Cu₃Ni in Pm3̄m by MACE-MPA-0 (machine-learned potential) → ΔH_mix from the Fm3̄m end members Ni and Cu 13.13 meV atom⁻¹